Calculated properties

compound & symmetry & case & method & remark & result \\
\hline
ScAgZn₂ & Fm3̄m & (110) slab, 18.0 Å thick film & DFT-HSE06 & - & theoretical band gap 0.0 eV \\
Pb₄Sn₂S₃Se₃ & Cm & - & PET-OMat-S (machine-learned potential) & - & energy of formation -0.5 eV per atom \\
Ba5Rh2Au & Fmmm & neutral Rh vacancy (site 2 of 2), 32-atom cell & DFT-HSE06 & - & density of states within about 0.4 eV of the Fermi level 0.562 states/eV per atom \\
Ag2ZnSiO4 & Pc & Au substituting for Zn, 1 in 4 & DFT-PBEsol & doubtful: the moment doesn't fit the electron count, so bands are partly filled on this k-mesh & net spin moment of the cell 0.801 μB; largest spin moment on one atom 0.156 μB \\